Simulation summary

Q: What does r2SCAN+SOC give for a Zr_Sr center in β-strontium disilicide (1 in 10)?
A: The density of states within about 0.4 eV of the Fermi level is 0.280 states/eV per atom.

Task: estimate the SOGGA result for the Sr₂ScO₃F(100) surface (space group P4/nmm) (4.0 Å film) (remark: doubtful: it includes the strain energy of another functional's geometry).
Answer: surface energy 0.74 J/m2